crystal  symmetry  case  method  (V − V_0)/V_0 [%]
Cd5HgS5Te  P3m1  at 4 GPa  r2SCAN meta-GGA  -6.071
trigonal Cu1 Ni1  P3m1, No. 156  at 4 GPa  DFT (PBEsol)  -1.957
tetragonal Fe3 Hf4 Mn1  P4/mmm, No. 123  at 8 GPa  r2SCAN meta-GGA  -4.167
tetragonal Au5 Sr1 Zn1  I-4m2, No. 119  at 10 GPa  r2SCAN meta-GGA  -7.492